free-standing (100) slab of polar orthorhombic (Pca21) Hf0.5Zr0.5O2 with 6 cation layers, alternating hafnium and zirconium planes, polar along c, strained +3% in both in-plane directions, both faces bare by r2SCAN+rVV10 (remark: not checked against measurements; it may have no barrier to the lower form; only metastable) => bond length averaged over cation layer 1 counting inward from the face toward which the polarization points 2.064 Å, bond length averaged over cation layer 2 counting inward from the face toward which the polarization points 2.159 Å, bond length averaged over cation layer 3 counting inward from the face toward which the polarization points 2.164 Å, bond length averaged over cation layer 4 counting inward from the face toward which the polarization points 2.157 Å, bond length averaged over cation layer 5 counting inward from the face toward which the polarization points 2.116 Å, bond length averaged over cation layer 6 counting inward from the face toward which the polarization points 2.049 Å
slab model of the monoclinic ZrO2 (111) surface (P21/c, free-standing, 5 cation layers), peroxo groups on both surfaces from 4 additional O per 49 Å² on each by r2SCAN+rVV10 (remark: not checked against measurements) => ⟨d_bond⟩ in cation layer 1 from the surface (both faces averaged) 2.152 Å, ⟨d_bond⟩ in cation layer 2 from the surface (both faces averaged) 2.138 Å, ⟨d_bond⟩ in cation layer 3 from the surface (both faces averaged) 2.140 Å